r2SCAN on HSE06 geometries predicts that the B_Hf defect in m-HfO2 (charge +1, spin 1, about C1 symmetry, nucleus: O with 3 Hf at 2.21 to 2.28 Å and 2 O at 2.51 to 2.53 Å, with the most spin) (remark: a lower, rearranged state exists; in a test radical the isotropic part was over 25% off the all-electron value) has an isotropic ¹⁷O HFCC of -45.8 MHz and a ¹⁷O dipolar hyperfine coupling T (A∥ = a_iso + 2T) of -55.9 MHz.
r2SCAN on HSE06 geometries predicts that the Mg_Si–C_O complex in alpha-quartz SiO2 (charge -1, spin 1/2, about C1 symmetry, nucleus: O with 2 Si at 1.60 to 1.65 Å, 2.83 Å from the atom with the most spin) (remark: in a test radical the isotropic part was over 25% off the all-electron value) has an isotropic ¹⁷O HFCC of -6.00 MHz and a ¹⁷O dipolar hyperfine coupling T (A∥ = a_iso + 2T) of -1.55 MHz.